At the r²SCAN + T-matrix and Boltzmann transport level, Sn on B's site in zinc-blende BP in F-43m (charge +1, no free-carrier scattering, 1e20 defects/cm³) (remark: this method missed its lab check on dopants that give free carriers) shows an average phonon-defect relaxation rate 1/τ at 1.5 THz, force-constant change only of 0.032 ns⁻¹, an average phonon-defect relaxation rate 1/τ at 2 THz, force-constant change only of 0.10 ns⁻¹, an average phonon-defect relaxation rate 1/τ at 3 THz, force-constant change only of 0.58 ns⁻¹, an average phonon-defect relaxation rate 1/τ at 4 THz, force-constant change only of 2.2 ns⁻¹, an average phonon-defect relaxation rate 1/τ at 6 THz, force-constant change only of 33 ns⁻¹ and an average phonon-defect relaxation rate 1/τ at 8 THz, force-constant change only of 130 ns⁻¹.

According to r2SCAN, a Zn atom (bonded to 4 O; 2.81 Å from the defect) at an O vacancy (charge +2; the missing O was bonded to 3 In and 1 Zn; nearest metals In at 2.0 Å, In at 2.2 Å, In at 2.6 Å, Zn at 2.8 Å and Zn at 2.9 Å) in a-InZnO (In:Zn = 1:3) (remark: such values missed their lab check; a learned potential made the glass; includes a lasting rearrangement of the glass) has an electric quadrupole interaction constant C_Q(⁶⁷Zn) of 12.9 MHz and a η (EFG) of 0.80.

At the r²SCAN+rVV10 level, a top Hf atom (originally bonded to 6 F) carrying 2 CH3COO (the surface has 2 F fewer) on HfF4(100) (1.52 nm² cell) shows a Bader atomic charge of Hf of 2.92 e, a total Bader charge of the ligands of -1.27 e, an outward movement of the Hf atom of -0.05 angstrom, a length of the shortest bond between Hf and a surface atom of 2.03 angstrom and a number of surface atoms still bonded to the Hf atom of 5.

According to r²SCAN+rVV10, SnS-structured monolayer GeS (at +2% biaxial strain, uniform polarization reversal at fixed lattice, s is the path length over all atoms) (remark: not checked against measurements) has an armchair component of the metal polar displacement at path length s = 0.22 Å of 0.65 angstrom, an armchair component of the metal polar displacement at path length s = 0.51 Å of 0.46 angstrom, an armchair component of the metal polar displacement at path length s = 0.76 Å of 0.28 angstrom, an armchair component of the metal polar displacement at path length s = 1.28 Å of 0.02 angstrom and an armchair component of the metal polar displacement at path length s = 1.62 Å of 0.00 angstrom.

At the HSE06 ΔSCF on r²SCAN+rVV10 geometries level, a Br atom (bonded to 2 Zn of the surface) of reacted HBr (split into Br (on Zn) and H (on O)) on clean a-InGaZnO4 slab (adsorbate coverage of 0.86 per nm²) (remark: its lab check passed, but had no case like this; one small patch, and a learned potential made the glass; other products may be lower) shows a Br 3d5/2 core-electron binding energy (CEBE) from the adsorbate-free substrate's vacuum level on a scale anchored to one measured line of 74.96 eV.

At the transition-state theory on optB88-vdW//r²SCAN+rVV10 level, the reaction NH2* + Si(nBu)(OH)3 → C4H11O3Si* + NH3 (Si(nBu)(OH)3 = butyltrihydroxysilane) on amorphous Si3N4 with 4.3×10¹⁴ cm⁻² NH2 and 4.3×10¹⁴ cm⁻² NH (1.16 nm² supercell, gas pressure 10 Pa) (remark: r2SCAN+rVV10 missed its lab check on sticking probabilities; its edge-sharing tetrahedra may be unusually reactive; one patch of a glass that a learned potential made; the slab has a lower form; with estimated vibrations) shows an Arrhenius activation energy of the reaction from the adsorbed state at 250 °C of 1.09 eV, a decadic logarithm of the rate coefficient in s⁻¹ for reaction out of the adsorbed state at 250 °C of 1.8, a base-10 logarithm of the reverse rate coefficient in s⁻¹ at 250 °C of -0.7 and a log10 of the reaction probability per surface collision at 250 °C of -4.4.

At the scalar-relativistic PBE0 level, a two-atom system of uncharged Ne and Pd in free space (lowest-energy electronic solution found, vs. two non-interacting atoms) (remark: not checked against measurements) shows an interatomic potential at 0.5 Å of 907.9 eV, an interatomic potential at 0.6 Å of 501.4 eV, an interatomic potential at 0.7 Å of 293.9 eV, an interatomic potential at 0.8 Å of 180.6 eV, an interatomic potential at 0.9 Å of 113.9 eV and an interatomic potential at 1 Å of 72.30 eV.

According to r2SCAN, hexagonal Ru in P63/mmc (fully relaxed (10-10)[0001] shear deformation) has a normal strain εn across the shear plane at γ = 1.4% of 0.0 %, a normal strain εn across the shear plane at γ = 3.5% of 0.0 %, a normal strain εn across the shear plane at γ = 7% of 0.1 %, a normal strain εn across the shear plane at γ = 10.5% of 0.2 %, a normal strain εn across the shear plane at γ = 12.2% of 0.2 % and a normal strain εn across the shear plane at γ = 14% of 0.2 %.

At the r2SCAN level, tetragonal (P42/nmc) ZrO2 with In on 6.25% of the cation sites and compensating vacancies on 1.56% of the O sites (stress-free, one quasi-random Zr30In2O63 cell) (remark: not checked against measurements) shows a mean high-frequency relative permittivity of 5.03.

According to RPBE + defect scattering theory, interstitial Si in Ni2Si in Pnma (remark: not checked against measurements; may not be converged with the cell's size; a host atom left its site as it relaxed; may depend on the cell's size) has an average residual resistivity per at.% over crystal directions, dilute limit of 30.3 μΩ cm per at.%.

At the RPBE on r²SCAN geometries level, tantalum diffusion by exchange with a vacancy in cubic HfN in Fm-3m (on the Hf sublattice, in a pair with one Hf vacancy) (remark: not checked against measurements; activation energies built on it missed their lab check) shows an activation energy for migration in three dimensions of 4.34 eV and a maximum saddle-point energy of the dopant-moving jumps, with the lowest dopant–vacancy pair as zero of 4.34 eV.

At the ωB97M-V//r²SCAN+rVV10 level, EtSH adsorbed on hydroxylated α-Al2O3(0001), with 15.3 bridging OH per nm² (molecularly adsorbed at 0.73 per nm²) (remark: not checked against measurements) shows an adsorption energy (negative if bound) of -0.55 eV.